When one N atom on free-standing monolayer h-BN with a four-atom hole (one N and its three neighbours) whose 6 rim atoms are replaced by O (at its landing site) is calculated with r2SCAN+rVV10 (remark: within the noise), the highest harmonic wavenumber of the guest with the sheet frozen is 59 cm-1, the harmonic wavenumber ν̃ of the 2nd highest guest mode (rigid membrane) is 19 cm-1 and the frozen-sheet harmonic wavenumber, 3rd highest guest mode, signed (negative for imaginary) is -48 cm-1. When one NH3 molecule on free-standing monolayer h-BN with a 13-atom hole (the three rings about one B) whose 9 rim atoms each carry one H (at the top of the permeation barrier) is calculated with r2SCAN+rVV10, the 7th highest harmonic wavenumber of the guest species (membrane atoms fixed) is 247 cm-1, the 8th highest harmonic wavenumber of the guest species (membrane atoms fixed) is 135 cm-1 and the 9th highest harmonic wavenumber of the guest species (membrane atoms fixed) is 101 cm-1. When one Cl atom on free-standing monolayer 1H-MoS2 with two S vacancies, one in each face and as close as they can be (at the transition state for passing through) is calculated with r2SCAN+rVV10 (remark: bonds of the sheet break open; within the noise), the frozen-sheet harmonic wavenumber, 3rd highest guest mode, signed (negative for imaginary) is -95 cm-1. We ran r2SCAN+rVV10 on one H2 molecule on free-standing graphene with a four-atom hole (one C and its three neighbours) (at the top of the permeation barrier) and found that its highest harmonic wavenumber of the guest with the sheet frozen is 4577 cm-1, its harmonic wavenumber ν̃ of the 2nd highest guest mode (rigid membrane) is 970 cm-1, its harmonic vib. freq. of the guest (3rd highest, fixed host) is 968 cm-1, its 4th highest harmonic wavenumber of the guest species (membrane atoms fixed) is 697 cm-1, its 5th highest harmonic wavenumber of the guest species (membrane atoms fixed) is 694 cm-1 and its imaginary vibrational frequency along the pathway with the membrane atoms frozen is 417 cm-1. When one Ar atom on free-standing monolayer 1H-MoS2 with a vacancy of one Mo and three of its S neighbours (cut from the upper face) (at the top of the permeation barrier) is calculated with r2SCAN+rVV10 (remark: the defect has reconstructed, with an atom moved to another site), the highest harmonic wavenumber of the guest with the sheet frozen is 240 cm-1 and the harmonic wavenumber ν̃ of the 2nd highest guest mode (rigid membrane) is 154 cm-1.